Computed values

GaAlAg2O4 (P-3m1, No. 164), 1:1 superlattice by PBEsol+D3 -> formation energy -1.81 eV per atom
ZnMgSe2 (P-42_1m, No. 113), 2:2 superlattice by MACE-MPA-0+D3(BJ) (machine-learned potential) -> formation energy -0.91 eV per atom
Ti2As (I4/mmm) by DFT (r2SCAN) -> formation energy -0.94 eV per atom
CV2 (P-3m1) by DFT (r2SCAN) -> formation energy -0.60 eV per atom; vs expt.: CV2 (phase not stated): formation enthalpy -35.4 kcal/mol (298 K)
Zn2C3 (C2/m, No. 12) by PET-OMat-S (machine-learned potential) (remark: doubtful) -> formation energy 0.55 eV per atom
ZrTiTe4 (C2/m) by OFR2 (remark: doubtful: it includes the strain energy of another functional's geometry) -> formation energy -0.87 eV per atom
AgPtRh (P2/c, No. 13), 2:2 superlattice by DFT-PBEsol -> formation energy 0.08 eV per atom
AlB2-type ZrB2 (P6/mmm) by RPA@r²SCAN -> formation energy -1.06 eV per atom; vs expt.: formation enthalpy -76.7 kcal/mol (298 K)
La2VWN4 (P4/mmm), 1 + 1 superlattice by optB88-vdW (remark: doubtful: it includes the strain energy of another functional's geometry) -> formation energy -1.36 eV per atom
Ir3Ge2 (P-3m1, No. 164) by r²SCAN-L (remark: doubtful: it includes the strain energy of another functional's geometry) -> formation energy -0.13 eV per atom
MgIrRuCoC (Pmmm), 1 + 1 superlattice by RPA@PBEsol (remark: doubtful: it includes the strain energy of another functional's geometry) -> formation energy 0.01 eV per atom
CuIrTi2Zr2 (Pmm2, No. 25), 2:2 superlattice by DFT (LDA) (remark: doubtful: it includes the strain energy of another functional's geometry) -> formation energy -0.32 eV per atom